Simulation summary

When Sr2PtH4 [I4/mmm] is calculated with rSCAN, the average volume per atom is 14.7 Å3/atom.
When B4N3P [Amm2] is calculated with HSE06 hybrid DFT, the theoretical electronic band gap is 1.45 eV.
When Ba2GaNbO6 [P4/mmm] is calculated with r2SCAN+D3(BJ)-ATM (remark: doubtful), the directionally averaged hole effective mass (harmonic mean) is 1.458 m0.
When W2AlInS8 [Cm] is calculated with r2SCAN meta-GGA, the average volume per atom is 20.1 Å3/atom.
When Sc4Co2NiZn [R-3m] (+4.5% uniaxial strain along [1-100], other dimensions held) is calculated with WC, the density of states within about 0.2 eV of the Fermi energy is 0.745 states/eV per atom.
We ran r2SCAN meta-GGA on SnGe4Si7 [Cm] and found that its average volume per atom is 22.1 Å3/atom.
When YAl2BN4 [P2/m] is calculated with DFT-LDA, the theoretical minimum vertical band gap is 1.031 eV.
We ran HSEsol on Ni3Sb2 [Ibam] (on the lattice of Pd3Sb2) and found that its theoretical electronic band gap is 0.00 eV.
When Zr4As3O [Cmmm] is calculated with HSE06 hybrid DFT, the theoretical electronic band gap is 0.00 eV.
We ran r2SCAN meta-GGA on Cu3Se2 [R32] (at 4 GPa) and found that its density of states within about 0.2 eV of the Fermi energy is 0.814 states/eV per atom.
We ran DFT-LDA on HfZrIr2Co2In2 [P-4m2] (-2.4% biaxial strain in the (001) plane, other dimensions held) and found that its theoretical electronic band gap is 0.00 eV.
We ran r2SCAN+SOC on Pd6AlSb [Amm2] and found that its density of states within about 0.4 eV of the Fermi energy is 0.427 states/eV per atom.
We ran DFT-LDA on NbMo2CrN2 [P4mm] and found that its density of states within about 0.2 eV of the Fermi energy is 0.526 states/eV per atom, its spin polarization P close to the Fermi level is 23.52 %, its largest on-site spin moment is 1.690 μB, its MAE (positive for easy axis) is 0.055 meV/atom, its magnetocrystalline anisotropy energy density (positive for an easy axis) is 0.765 MJ/m³ and its orbital moment m_orb of the most strongly magnetic element is -0.055 μB.
We ran SCAN on Nb2Co2GaP [I-42d] (remark: doubtful: it includes the strain energy of another functional's geometry) and found that its heat of formation is -0.64 eV atom⁻¹.
When Ti2Nb3Cu5 [P4/mmm] is calculated with HSE06 hybrid DFT, the density of states within about 0.2 eV of the Fermi energy is 0.781 states/eV per atom.
When NaReF6 [Fm-3m] is calculated with GGA-PBEsol, the average volume per atom is 18.3 Å3/atom.
We ran r2SCAN meta-GGA on SrZnO2 [R-3m] (+1% biaxial strain in the (10-10) plane) and found that its conduction-band effective mass is 0.53 m0.
We ran r2SCAN meta-GGA on PdTlSe [C2/m] and found that its mass density is 8.577 g/cm3, its mean nearest-neighbour distance is 2.621 Å, its a-axis lattice constant is 13.49 Å, its cell parameter along the b axis is 3.732 Å, its c-axis lattice parameter is 5.999 Å and its angle β between the conventional lattice vectors a and c is 91.83 degrees.
When ScZnGaO4 [R3m] (+2.4% biaxial strain in the (0001) plane, other dimensions held) is calculated with PET-OMAD-S+D3(BJ) (machine-learned potential), the total energy per atom referenced to zero strain is 15.68 meV/atom and the mean in-plane stress (negative in compression) is 8.904 GPa.
When RbMgCuTe2 [I-4m2] (+1% uniaxial strain along [110]) is calculated with GGA-PBEsol, the average volume per atom is 29.0 Å3/atom.
When C14H24Si2 [C2/m] is calculated with DFT-LDA (remark: doubtful), the directionally averaged hole effective mass (harmonic mean) is 2.829 m0.
We ran DFT-LDA on CrNi3S4 [P-43m] and found that its heat of formation is -0.70 eV atom⁻¹.
When InSbF6 [C2/m] (+3% uniaxial strain along [100]) is calculated with HSE06 hybrid DFT, the conduction-band effective mass is 0.49 m0.
When Hf6CoSe2 [P-62m] (+2.4% uniaxial strain along [1-100]) is calculated with PBEsol+DMFT, the largest paramagnetic-state d-shell local moment at long times is 0.077 μB, the maximum equal-time d-shell moment is 1.438 μB and the mass enhancement factor is 1.045.